## amorphous SiO2 with 4.1 OH per nm², reaction O-SiMe2Cl* + H2O → O-SiMe2(OH)* + HCl (co-reactant's ligand exchange; following O-H* + SiMe2Cl2 → O-SiMe2Cl* + HCl; the grafted Si is bonded to one O of the surface), 1.45 nm² cell
transition-state theory on r²SCAN+rVV10 results
remark: this method missed its lab check on barriers; one patch of a glass that a learned potential made
log10 of the reaction rate per free site (s⁻¹) from the gas phase at 1 Torr and 100 °C: -5.9
log10 of the reaction rate per free site (s⁻¹) from the gas phase at 1 Torr and 200 °C: -4.5
log10 of the reaction rate per free site (s⁻¹) from the gas phase at 1 Torr and 300 °C: -3.6
log10 of the reaction rate per free site (s⁻¹) from the gas phase at 1 Torr and 400 °C: -2.9
base-10 logarithm of the forward reaction rate constant (s⁻¹) from the adsorbed complex at 100 °C: -2.8
base-10 logarithm of the forward reaction rate constant (s⁻¹) from the adsorbed complex at 200 °C: -0.2

## slab of Ge(110) whose top-layer atoms are each capped with one H, etch step (*Ge)(*GeH)2GeCl + HF(g) → (*Ge)(*GeH)GeClF + *GeH2 (HF breaking the Ge-Ge chain bond), periodic slab with a lateral area of 1.36 nm²
transition-state theory on HSE06-D3(BJ)//r²SCAN+rVV10 with a ωB97M-V cluster correction results
remark: r2SCAN+rVV10 missed its lab check on barriers
log10 of the reaction rate per free site in s⁻¹ from the gas phase at 1 Torr and 25 °C: -35.5
log10 of the reaction rate per free site in s⁻¹ from the gas phase at 1 Torr and 250 °C: -18.9
log10 of the reaction rate per free site in s⁻¹ from the gas phase at 1 Torr and 600 °C: -10.0
log10 k (k in s⁻¹, reaction from the adsorbed state, 25 °C): -30.1
log10 k (k in s⁻¹, reaction from the adsorbed state, 250 °C): -11.9

## Si(110), with one F on each top Si atom, etch step (*Si)(*SiF)2SiF + HCl(g) → (*Si)(*SiF)SiClF + *SiHF (HCl breaking the Si-Si chain bond), 1.25 nm² cell
transition-state theory on rev-vdW-DF2//r²SCAN+rVV10 results
remark: r2SCAN+rVV10 missed its lab check on barriers
log10 of the reaction rate per free site in s⁻¹ from the gas phase at 1 Torr and 25 °C: -23.4
log10 of the reaction rate per free site in s⁻¹ from the gas phase at 1 Torr and 250 °C: -12.1
log10 of the reaction rate per free site in s⁻¹ from the gas phase at 1 Torr and 600 °C: -6.0
log10 k (k in s⁻¹, reaction from the adsorbed state, 25 °C): -16.9
log10 k (k in s⁻¹, reaction from the adsorbed state, 250 °C): -4.7

## clean InP(001)-2×4 with mixed dimers, reaction GeH4(g) → GeH3* + H* (dissociative adsorption; GeH3 goes to the In atom and H to the P atom) at the two atoms of one dimer (bare In and bare P), periodic cell with a 2.77 nm² cross section
transition-state theory on rev-vdW-DF2//r²SCAN+rVV10 results
remark: r2SCAN+rVV10 missed its lab check on barriers
log10 of the reaction rate per free site (s⁻¹) from the gas phase at 1 Torr and 400 °C: -0.9
log10 of the reaction rate per free site (s⁻¹) from the gas phase at 1 Torr and 550 °C: 0.0
log10 of the reaction rate per free site (s⁻¹) from the gas phase at 1 Torr and 700 °C: 0.8
base-10 logarithm of the forward reaction rate constant (s⁻¹) from the adsorbed complex at 400 °C: 5.9
base-10 logarithm of the forward reaction rate constant (s⁻¹) from the adsorbed complex at 550 °C: 7.1
base-10 logarithm of the forward reaction rate constant (s⁻¹) from the adsorbed complex at 700 °C: 7.9

## Si0.5Ge0.5(100)-2×1 capped with one H per dimer atom, etch step H2O2(g) → H2O (near the surface, with no covalent bond to it) + O (on the site's own Ge and its neighbour Si), with the surface's Ge-Si (the named bond) parted (the first reaction of H2O2 near the Ge-Si dimer bond of (*Si)2(*SiH)GeH), near the site: one Si atom starts bonded to H at 1.49, Ge at 2.38, Ge at 2.39, Ge at 2.44 Å, 1.22 nm² cell
transition-state theory on r²SCAN+rVV10 results
remark: this method missed its lab check on barriers; another bond may react more easily; one random arrangement of the alloy
log10 of the reaction rate per free site (s⁻¹) from the gas at 1 Torr and 25 °C: -5.0
log10 of the reaction rate per free site (s⁻¹) from the gas at 1 Torr and 250 °C: -1.8
log10 of the reaction rate per free site (s⁻¹) from the gas at 1 Torr and 600 °C: 0.1
log10 of the surface reaction rate constant in s⁻¹ at 25 °C, from the adsorbed state: 1.0
log10 of the surface reaction rate constant in s⁻¹ at 250 °C, from the adsorbed state: 5.7
log10 of the surface reaction rate constant in s⁻¹ at 600 °C, from the adsorbed state: 8.1

## clean AlN(000-1) with a 2×2 Al-adatom reconstruction, reaction C3H8(g) → CH(CH3)2* + H* (dissociative adsorption; CH(CH3)2 goes to the Al adatom and H to the N rest atom) at an adatom and the nearest rest atom (bare Al and bare N), 1.00 nm² slab cell
transition-state theory on rev-vdW-DF2//r²SCAN+rVV10 results
remark: r2SCAN+rVV10 missed its lab check on barriers
log10 of the reaction rate per free site in s⁻¹ from the gas at 1 Torr and 1100 °C: 0.1
log10 of the reaction rate per free site in s⁻¹ from the gas at 1 Torr and 1350 °C: 0.5
log10 of the reaction rate per free site in s⁻¹ from the gas at 1 Torr and 1600 °C: 0.8
log10 of the surface reaction rate constant in s⁻¹, starting from the adsorbed state, at 1100 °C: 9.4
log10 of the surface reaction rate constant in s⁻¹, starting from the adsorbed state, at 1350 °C: 9.9
log10 of the surface reaction rate constant in s⁻¹, starting from the adsorbed state, at 1600 °C: 10.3

## (0001) surface of β-Si3N4 covered by 6.0 NH2 and 6.0 NH per nm², reaction Co(CO)3(NO) → Co(CO)2(NO)* + CO (neutral ligand's displacement), 1.50 nm² slab cell
transition-state theory on RPBE//r²SCAN+rVV10 results
remark: not checked against measurements; a higher saddle may lie on the way
log10 of the reaction rate per free site in s⁻¹ from the gas at 1 Torr and 100 °C: -20.7
log10 of the reaction rate per free site in s⁻¹ from the gas at 1 Torr and 200 °C: -16.1
log10 of the reaction rate per free site in s⁻¹ from the gas at 1 Torr and 300 °C: -13.1
log10 of the reaction rate per free site in s⁻¹ from the gas at 1 Torr and 400 °C: -10.9